Calculated properties

When a (11-20)-oriented ordered Hf₀.₅Zr₀.₅ surface [P-6m2] (9.5 Å film) is calculated with DFT-PBE (remark: doubtful), the D(E) averaged from about 0.2 eV below to about 0.2 eV above E_F is 0.889 states/eV per atom. When WMoC [P3m1] is calculated with DFT-PBE, the D(E) averaged from about 0.2 eV below to about 0.2 eV above E_F is 0.465 states/eV per atom and the mean Fermi velocity ⟨v_F⟩ is 6.596 10⁵ m/s.